Relaxed structures from a DFT study of HCN adsorbed on Al-terminated θ-CuAl2(001) precovered with 8.2 N per nm²

They can include metastable forms and reference structures, such as a clean host or a free molecule. Learned potentials proposed many of the starting structures, and made any amorphous part.

A slab (Al64CCu24HN13), relaxed in rev-vdW-DF2 with the first 48 atoms held:
103
Lattice="12.0884 0 0 0 12.0884 0 0 0 22.5" pbc="T T F"
Al 3.979 0.957 6
Al 10.023 0.957 6
Al 0.957 2.065 6
Al 7.001 2.065 6
Al 5.088 3.979 6
Al 11.132 3.979 6
Al 2.065 5.088 6
Al 8.11 5.088 6
Al 3.979 7.001 6
Al 10.023 7.001 6
Al 0.957 8.11 6
Al 7.001 8.11 6
Al 5.088 10.023 6
Al 11.132 10.023 6
Al 2.065 11.132 6
Al 8.11 11.132 6
Cu 0 0 7.218
Cu 6.044 0 7.218
Cu 3.022 3.022 7.218
Cu 9.066 3.022 7.218
Cu 0 6.044 7.218
Cu 6.044 6.044 7.218
Cu 3.022 9.066 7.218
Cu 9.066 9.066 7.218
Al 2.065 0.957 8.435
Al 8.11 0.957 8.435
Al 5.088 2.065 8.435
Al 11.132 2.065 8.435
Al 0.957 3.979 8.435
Al 7.001 3.979 8.435
Al 3.979 5.088 8.435
Al 10.023 5.088 8.435
Al 2.065 7.001 8.435
Al 8.11 7.001 8.435
Al 5.088 8.11 8.435
Al 11.132 8.11 8.435
Al 0.957 10.023 8.435
Al 7.001 10.023 8.435
Al 3.979 11.132 8.435
Al 10.023 11.132 8.435
Cu 0 0 9.653
Cu 6.044 0 9.653
Cu 3.022 3.022 9.653
Cu 9.066 3.022 9.653
Cu 0 6.044 9.653
Cu 6.044 6.044 9.653
Cu 3.022 9.066 9.653
Cu 9.066 9.066 9.653
Al 2.189 5.217 10.646
Al 5.18 3.848 10.723
Al 5.208 9.903 10.671
Al 8.215 11.274 10.664
Al 11.209 3.94 10.782
Al 8.176 5.176 10.806
Al 2.007 11.202 10.827
Al 3.996 0.966 10.895
Al 0.999 1.945 10.91
Al 4.129 7.133 10.936
Al 10.13 7.097 10.911
Al 7.045 7.922 10.936
Al 1.022 8.104 10.882
Al 11.138 9.995 10.855
Al 10.181 1.146 10.977
Al 7.2 1.928 10.992
Cu 2.936 3.181 11.977
Cu 0.199 5.942 11.978
Cu 8.87 9.201 11.996
Cu 3.125 9.291 11.988
Cu 6.076 11.833 11.999
Cu 5.977 5.814 12.134
Cu 9.231 3.415 12.238
Cu 11.993 11.892 12.331
Al 6.781 3.735 13.103
Al 9.573 11.463 13.201
Al 3.75 5.569 13.31
Al 11.012 2.069 13.52
Al 10.294 5.442 13.523
Al 1.164 9.99 13.588
Al 1.555 1.048 13.733
Al 7.418 7.061 13.711
N 3.072 3.931 13.873
N 3.117 9.848 13.93
N 8.946 9.836 13.944
Al 4.101 11.412 13.919
Al 1.211 4.019 14.036
N 0.126 5.537 13.953
Al 7.032 9.849 14.05
N 5.972 11.387 14
Al 6.778 0.953 14.126
N 9.264 6.867 14.134
Al 10.255 8.451 14.129
N 8.616 0.699 14.247
Al 4.152 2.467 14.223
Al 1.118 7.126 14.172
Al 4.217 8.299 14.16
N 0.043 8.642 14.25
N 3.276 0.876 14.319
N 0.5 2.413 14.334
N 5.969 2.566 14.298
N 2.967 6.941 14.251
N 6.108 8.301 14.331
C 9.358 1.754 14.548
H 8.884 2.54 15.176

A slab (Al64CCu24HN13), relaxed in rev-vdW-DF2 with the first 48 atoms held:
103
Lattice="12.0884 0 0 0 12.0884 0 0 0 22.5" pbc="T T F"
Al 3.979 0.957 6
Al 10.023 0.957 6
Al 0.957 2.065 6
Al 7.001 2.065 6
Al 5.088 3.979 6
Al 11.132 3.979 6
Al 2.065 5.088 6
Al 8.11 5.088 6
Al 3.979 7.001 6
Al 10.023 7.001 6
Al 0.957 8.11 6
Al 7.001 8.11 6
Al 5.088 10.023 6
Al 11.132 10.023 6
Al 2.065 11.132 6
Al 8.11 11.132 6
Cu 0 0 7.218
Cu 6.044 0 7.218
Cu 3.022 3.022 7.218
Cu 9.066 3.022 7.218
Cu 0 6.044 7.218
Cu 6.044 6.044 7.218
Cu 3.022 9.066 7.218
Cu 9.066 9.066 7.218
Al 2.065 0.957 8.435
Al 8.11 0.957 8.435
Al 5.088 2.065 8.435
Al 11.132 2.065 8.435
Al 0.957 3.979 8.435
Al 7.001 3.979 8.435
Al 3.979 5.088 8.435
Al 10.023 5.088 8.435
Al 2.065 7.001 8.435
Al 8.11 7.001 8.435
Al 5.088 8.11 8.435
Al 11.132 8.11 8.435
Al 0.957 10.023 8.435
Al 7.001 10.023 8.435
Al 3.979 11.132 8.435
Al 10.023 11.132 8.435
Cu 0 0 9.653
Cu 6.044 0 9.653
Cu 3.022 3.022 9.653
Cu 9.066 3.022 9.653
Cu 0 6.044 9.653
Cu 6.044 6.044 9.653
Cu 3.022 9.066 9.653
Cu 9.066 9.066 9.653
Al 11.288 3.81 10.633
Al 2.066 5.124 10.693
Al 11.225 9.863 10.714
Al 8.202 11.192 10.688
Al 5.077 3.867 10.766
Al 9.877 6.891 10.784
Al 6.966 8.107 10.785
Al 5.08 10.033 10.804
Al 2.139 11.199 10.83
Al 10.161 0.98 10.913
Al 1.098 1.853 10.949
Al 7.097 2.069 10.899
Al 3.977 7.171 10.886
Al 4.072 1.051 10.953
Al 1.153 7.947 10.98
Al 7.846 5.116 11.252
Cu 9.306 3.115 11.996
Cu 11.934 5.864 11.96
Cu 9.017 9.069 11.972
Cu 6.212 11.988 11.995
Cu 2.912 3.16 12.175
Cu 5.546 5.921 12.157
Cu 12.073 11.794 12.153
Cu 3.15 9.379 12.257
Al 3.373 5.35 13.039
N 7.184 5.299 13.094
Al 0.72 9.666 13.126
Al 0.683 3.623 13.317
Al 9.903 11.374 13.338
Al 4.89 7.966 13.526
Al 4.322 11.232 13.59
Al 1.592 1.003 13.667
Al 4.556 2.036 13.697
Al 7.474 3.618 13.765
N 11.975 5.223 13.889
Al 7.288 9.799 13.927
N 9.151 9.754 13.871
N 6.252 11.342 13.942
N 9.348 3.55 14.011
Al 7.68 6.832 13.966
Al 10.146 5.206 14.07
N 3.379 0.647 14.15
Al 10.373 1.994 14.211
N 0.14 2.098 14.21
Al 0.722 6.825 14.174
N 6.541 8.204 14.248
N 9.15 0.63 14.331
Al 7.32 0.764 14.255
N 6.316 2.305 14.262
N 2.541 6.533 14.31
Al 10.228 8.325 14.311
N 12.039 8.459 14.317
N 9.377 6.753 14.589
C 3.297 7.579 14.631
H 2.829 8.331 15.3

A slab (Al64CCu24HN13), relaxed in rev-vdW-DF2 with the first 48 atoms held:
103
Lattice="12.0884 0 0 0 12.0884 0 0 0 22.5" pbc="T T F"
Al 3.979 0.957 6
Al 10.023 0.957 6
Al 0.957 2.065 6
Al 7.001 2.065 6
Al 5.088 3.979 6
Al 11.132 3.979 6
Al 2.065 5.088 6
Al 8.11 5.088 6
Al 3.979 7.001 6
Al 10.023 7.001 6
Al 0.957 8.11 6
Al 7.001 8.11 6
Al 5.088 10.023 6
Al 11.132 10.023 6
Al 2.065 11.132 6
Al 8.11 11.132 6
Cu 0 0 7.218
Cu 6.044 0 7.218
Cu 3.022 3.022 7.218
Cu 9.066 3.022 7.218
Cu 0 6.044 7.218
Cu 6.044 6.044 7.218
Cu 3.022 9.066 7.218
Cu 9.066 9.066 7.218
Al 2.065 0.957 8.435
Al 8.11 0.957 8.435
Al 5.088 2.065 8.435
Al 11.132 2.065 8.435
Al 0.957 3.979 8.435
Al 7.001 3.979 8.435
Al 3.979 5.088 8.435
Al 10.023 5.088 8.435
Al 2.065 7.001 8.435
Al 8.11 7.001 8.435
Al 5.088 8.11 8.435
Al 11.132 8.11 8.435
Al 0.957 10.023 8.435
Al 7.001 10.023 8.435
Al 3.979 11.132 8.435
Al 10.023 11.132 8.435
Cu 0 0 9.653
Cu 6.044 0 9.653
Cu 3.022 3.022 9.653
Cu 9.066 3.022 9.653
Cu 0 6.044 9.653
Cu 6.044 6.044 9.653
Cu 3.022 9.066 9.653
Cu 9.066 9.066 9.653
Al 11.281 3.847 10.652
Al 2.168 5.253 10.671
Al 5.208 9.943 10.696
Al 2.115 11.237 10.749
Al 8.173 11.255 10.707
Al 8.11 5.113 10.766
Al 10.017 7.038 10.841
Al 11.187 9.953 10.795
Al 7.065 2.019 10.903
Al 5.093 3.907 10.868
Al 1.046 8.053 10.912
Al 10.195 1.029 10.953
Al 4.051 1.086 10.958
Al 1.089 1.895 10.968
Al 4.228 7.199 11.018
Al 7.059 7.946 10.958
Cu 9.241 3.214 11.977
Cu 12.008 5.911 11.952
Cu 8.936 9.175 11.995
Cu 3.161 9.344 12.01
Cu 6.04 11.918 12.03
Cu 2.857 3.338 12.161
Cu 6.117 5.748 12.239
Cu 0.058 11.816 12.211
Al 3.52 5.542 13.089
Al 9.845 11.543 13.307
Al 0.687 3.763 13.377
Al 7.792 7.068 13.535
Al 7.306 3.906 13.562
Al 1.088 10.012 13.581
Al 4.461 2.285 13.704
Al 1.467 1.15 13.752
Al 7.243 10.01 13.812
N 9.214 3.78 13.929
N 12.028 5.391 13.9
N 9.137 9.911 13.879
Al 10.188 5.353 13.98
N 2.993 9.933 13.967
Al 4.148 11.436 13.959
N 6.103 11.485 14.034
Al 0.898 6.958 14.149
N 3.284 0.938 14.238
Al 7.202 0.959 14.195
Al 10.236 2.201 14.18
N 0.011 2.27 14.228
N 6.242 2.519 14.181
Al 10.329 8.498 14.182
N 9.037 0.806 14.261
N 2.687 6.711 14.27
N 9.42 6.925 14.334
Al 3.645 8.244 14.325
N 0.073 8.605 14.271
N 6.664 8.355 14.404
C 5.517 7.832 14.759
H 5.571 6.758 15.066

A slab (Al64Cu24N12), relaxed in rev-vdW-DF2 with the first 48 atoms held:
100
Lattice="12.0884 0 0 0 12.0884 0 0 0 22.5" pbc="T T F"
Al 3.979 0.957 6
Al 10.023 0.957 6
Al 0.957 2.065 6
Al 7.001 2.065 6
Al 5.088 3.979 6
Al 11.132 3.979 6
Al 2.065 5.088 6
Al 8.11 5.088 6
Al 3.979 7.001 6
Al 10.023 7.001 6
Al 0.957 8.11 6
Al 7.001 8.11 6
Al 5.088 10.023 6
Al 11.132 10.023 6
Al 2.065 11.132 6
Al 8.11 11.132 6
Cu 0 0 7.218
Cu 6.044 0 7.218
Cu 3.022 3.022 7.218
Cu 9.066 3.022 7.218
Cu 0 6.044 7.218
Cu 6.044 6.044 7.218
Cu 3.022 9.066 7.218
Cu 9.066 9.066 7.218
Al 2.065 0.957 8.435
Al 8.11 0.957 8.435
Al 5.088 2.065 8.435
Al 11.132 2.065 8.435
Al 0.957 3.979 8.435
Al 7.001 3.979 8.435
Al 3.979 5.088 8.435
Al 10.023 5.088 8.435
Al 2.065 7.001 8.435
Al 8.11 7.001 8.435
Al 5.088 8.11 8.435
Al 11.132 8.11 8.435
Al 0.957 10.023 8.435
Al 7.001 10.023 8.435
Al 3.979 11.132 8.435
Al 10.023 11.132 8.435
Cu 0 0 9.653
Cu 6.044 0 9.653
Cu 3.022 3.022 9.653
Cu 9.066 3.022 9.653
Cu 0 6.044 9.653
Cu 6.044 6.044 9.653
Cu 3.022 9.066 9.653
Cu 9.066 9.066 9.653
Al 5.173 3.856 10.73
Al 2.186 5.216 10.65
Al 5.218 9.881 10.66
Al 8.194 11.264 10.68
Al 11.19 3.932 10.777
Al 8.17 5.166 10.831
Al 11.148 9.976 10.838
Al 2.031 11.205 10.793
Al 3.996 0.981 10.899
Al 10.129 1.08 10.901
Al 0.987 1.945 10.907
Al 4.124 7.136 10.943
Al 10.122 7.093 10.915
Al 7.067 7.917 10.941
Al 1.037 8.09 10.897
Al 7.184 1.937 10.976
Cu 2.922 3.174 11.981
Cu 0.185 5.923 11.982
Cu 8.895 9.236 12.009
Cu 3.135 9.311 11.99
Cu 6.018 11.808 11.989
Cu 5.958 5.83 12.144
Cu 9.198 3.383 12.262
Cu 12.039 11.868 12.277
Al 6.779 3.763 13.106
Al 3.715 5.537 13.327
Al 9.391 11.669 13.304
Al 10.916 2.038 13.371
Al 10.277 5.452 13.54
Al 1.189 10.002 13.614
Al 7.42 7.101 13.706
Al 1.496 0.997 13.798
N 3.025 3.887 13.889
N 3.141 9.861 13.932
N 8.947 9.912 13.944
Al 7 0.98 13.965
Al 1.147 3.961 14.038
N 0.111 5.519 13.96
Al 4.125 11.436 13.973
N 6.003 11.455 14.004
N 9.27 6.915 14.117
Al 4.222 8.298 14.149
Al 10.261 8.507 14.118
Al 7.028 9.896 14.062
Al 4.168 2.435 14.208
N 5.999 2.52 14.225
N 2.962 6.941 14.245
Al 1.109 7.115 14.168
N 0.055 8.648 14.246
N 3.237 0.875 14.345
N 0.363 2.358 14.308
N 6.113 8.335 14.328
